First-principles data

Crystal; System; Functional; Remark; Result
the reaction SiH3F* → SiH3* + F* on Si-terminated C54-TiSi2(111); -; harmonic transition-state theory on r2SCAN+rVV10//rev-vdW-DF2; "the same calculation in rev-vdW-DF2 missed its lab check on barriers; the saddle has no imaginary mode on a rigid slab"; "log10 of the forward rate constant in s⁻¹ at 200 °C 5.6; log10 of the forward rate constant in s⁻¹ at 300 °C 6.8; log10 of the forward rate constant in s⁻¹ at 400 °C 7.5; log₁₀(k_−1/s⁻¹), reverse step, per site with θ = 1 for each reacting adsorbate, T = 300 °C 7.4; log10 of the reactive sticking coefficient at 300 °C -4.7"
decomposition of adsorbed acetylacetonate to CH3C(O)CHC(CH2)O* and H* over Rh(111); acac: acetylacetonate; harmonic transition-state theory on rev-vdW-DF2; this method missed its lab check on barriers; "log10 of the forward rate constant in s⁻¹ at 200 °C 10.5; log10 of the forward rate constant in s⁻¹ at 300 °C 11.1; log10 of the forward rate constant in s⁻¹ at 400 °C 11.4; log₁₀(k_−1/s⁻¹), reverse step, per site with θ = 1 for each reacting adsorbate, T = 300 °C 7.3"